First-principles data

Compound & System & Functional & Remark & Core-level Ti 2p3/2 binding-energy shift (relative to the substrate's own line) [eV] & Initial-state part of the Ti 2p3/2 shift (relative to the substrate's own line) [eV] & Final-state (screening) part of the Ti 2p3/2 shift (relative to the substrate's own line) [eV] \\
\hline
pristine (101) facet of anatase TiO2 & surface Ti atom (bonded to 5 O, and to O of the adsorbate; 0.7 Å below the adsorbate-free surface's top heavy atom) beside intact adsorbed EtOH, 0.86 nm⁻² coverage & r2SCAN ΔSCF on r2SCAN+rVV10 geometries & less sure for a transition metal in a compound & 0.05 & -0.14 & 0.19 \\